Task: estimate the r²SCAN result for an In atom (neighbours O at 2.05, 2.09, 2.10, 2.13 and 2.54 Å; nearest metal Ga at 3.08 Å; 5.06 Å from the defect) at an O vacancy (charge +1; the missing O was bonded to 3 Ga; nearest metals Ga at 2.0 Å, Ga at 2.1 Å, Ga at 2.4 Å, Ga at 2.8 Å and Ga at 3.3 Å) in a-In-Ga-O (cation ratio In:Ga = 1:2) (remark: not checked against measurements; a learned potential made the glass; this method's Ga and In couplings were 30 to 70% too small in two measured radicals; the isotropic part lacks core polarization; this form is never the stable one in HSE06).
Answer: A_iso(¹¹⁵In) 254 MHz, principal ¹¹⁵In hyperfine coupling constant of least magnitude 249 MHz, intermediate-magnitude principal value of the ¹¹⁵In hyperfine tensor 249 MHz and largest-magnitude eigenvalue of the In-115 hyperfine matrix 264 MHz